reaction Rh(cod)(Cp)* → Rh(cyclo[CH2CH2CHCHCH2CHCHCH])(Cp)* + H* on Rh(111) precovered with 1.3 (Cp) per nm², 1.57 nm² cell, cod: 1,5-cyclooctadiene; harmonic transition-state theory on optB88-vdW//rev-vdW-DF2 (remark: the same calculation in rev-vdW-DF2 missed its lab check on clean surfaces' barriers; any barrier to entering the layer is left out; may be too fast, as any rise to the separated fragments isn't counted); log10 γ (reaction probability per gas-phase collision with the surface, no blocking by the layer, 300 °C) 0.0
reaction Ni(iPr-amd)2* → Ni(CH3CH(CH3)NC(CH3)NC(CH3)CH3)(iPr-amd)* + H* on Al/Ni-terminated NiAl(110) precovered with 21.9 Ni per nm², 1.64 nm² cell, iPr-amd: N,N'-diisopropylacetamidinate; harmonic transition-state theory on r2SCAN+rVV10//rev-vdW-DF2 (remark: the same calculation in rev-vdW-DF2 missed its lab check on clean surfaces' barriers; the barrier may be far too high, as the path may not begin at the reactant's lowest pose; the surface itself rearranges; may include the slab's own magnetism; may be too fast, as any rise to the separated fragments isn't counted); log10 of the reactive uptake coefficient per gas-surface collision at T = 300 °C 0.0
reaction Mo(PhEt)2* → Mo(cyclo[C(CHCH3)CHCHCHCHCH])(PhEt)* + H* on Mo(110) precovered with 9.1 O per nm², 1.75 nm² cell, PhEt: ethylbenzene; harmonic transition-state theory on optB88-vdW//rev-vdW-DF2 (remark: the same calculation in rev-vdW-DF2 missed its lab check on clean surfaces' barriers; any barrier to entering the layer is left out); log10 γ (reaction probability per gas-phase collision with the surface, no blocking by the layer, 300 °C) 0.0
splitting of surface-bound C2H2 into 2 surface-bound CH fragments on iridium(111) with a pre-existing carbon coverage of 3.9 atoms per nm², 1.03 nm² of surface per periodic cell; harmonic transition-state theory on rev-vdW-DF2 (remark: this method missed its lab check on clean surfaces' barriers; the search may have missed a lower arrangement of the layer; the barrier may be far too high, as the top wasn't joined to the reactant; any barrier to entering the layer is left out; no saddle, as the path falls straight to the products); log10 γ (reaction probability per gas-phase collision with the surface, no blocking by the layer, 300 °C) 0.0
O2* → 2 O* on C2H5-precovered Ru(10-15) (5.9 C2H5/nm²), 1.35 nm² of surface per periodic cell; harmonic transition-state theory on rev-vdW-DF2 (remark: this method missed its lab check on clean surfaces' barriers; the layer has a lower arrangement that the search missed; the layer rearranges into a higher form than its reference, and a lower one may exist; the search may have missed a lower arrangement of the layer; any barrier to entering the layer is left out); log10 γ (reaction probability per gas-phase collision with the surface, no blocking by the layer, 300 °C) 0.0
Si3H8(ads) → SiH3SiHSiH3(ads) + H(ads) on tetragonal MoSi2(112) (Si termination, Si precoverage 16.9 nm⁻²), 1.24 nm² of surface per periodic cell; harmonic transition-state theory on RPBE//rev-vdW-DF2 (remark: the layer has a lower arrangement that the search missed; the surface itself rearranges; counts from the reactant's rearranged layer); log10 of the reactive uptake coefficient per gas-surface collision at T = 300 °C -13.4
the reaction AlH(CH3)2* → Al(CH3)2* + H* on Al-terminated θ-CuAl2(001) precovered with 21.9 Cu per nm², 1.46 nm² cell; harmonic transition-state theory on rev-vdW-DF2 (remark: this method missed its lab check on clean surfaces' barriers; the layer has a lower arrangement that the search missed; the barrier may be too high, as the path starts above the reactants' lowest state; the surface itself rearranges; counts from the reactant's rearranged layer; the layer is metastable); log10 of the reactive uptake coefficient per gas-surface collision at T = 300 °C 0.0
the reaction SiH2Cl2* → SiH2Cl* + Cl* on Si-terminated C54-TiSi2(111) precovered with 10.3 Cl per nm², 1.36 nm² cell; harmonic transition-state theory on optB88-vdW//rev-vdW-DF2 (remark: the same calculation in rev-vdW-DF2 missed its lab check on clean surfaces' barriers; the layer has a lower arrangement that the search missed; the surface itself rearranges; counts from the reactant's rearranged layer; may include a further rebuilding of the surface; only an estimate, as no saddle converged); log10 γ (reaction probability per gas-phase collision with the surface, no blocking by the layer, 300 °C) -31.4